Calculated properties

amorphous In-Ga-Zn oxide (In:Ga:Zn = 5:1:6), O atom (neighbours Zn at 1.93 Å (which has 5 O), In at 2.16 Å (6 O), In at 2.22 Å (6 O), In at 2.41 Å (6 O)), defect-free, quenched sample 4, 1 eV broadening, energy scale calibrated to ZnO's measured peak by r2SCAN with half a core hole (remark: such values missed their lab check; a learned potential made the glass) -> O K-edge absorption onset at a cross section of 0.25 Mb 531.44 eV, center of gravity of the O K-edge absorption from 528 to 548 eV 538.44 eV, O K-edge NEXAFS peak position (1st of 3) 533.6 eV, hν at the 2nd of 3 O K-edge absorption maxima 538.6 eV, hν at O K-edge XAS peak 3 of 3 545.5 eV
amorphous InGaZnO4 quenched at 3 K/ps, O atom (neighbours Ga at 1.89 Å (which has 5 O), Ga at 2.04 Å (5 O), Zn at 2.10 Å (4 O), In at 2.23 Å (6 O)), defect-free, quenched sample 3, 1 eV broadening, energy scale calibrated to ZnO's measured peak by r2SCAN with half a core hole (remark: such values missed their lab check; a learned potential made the glass) -> O K-edge absorption onset at a cross section of 0.25 Mb 532.31 eV, center of gravity of the O K-edge absorption from 528 to 548 eV 538.92 eV, O K-edge NEXAFS peak position (1st of 3) 534.6 eV, hν at the 2nd of 3 O K-edge absorption maxima 537.5 eV, hν at O K-edge XAS peak 3 of 3 540.2 eV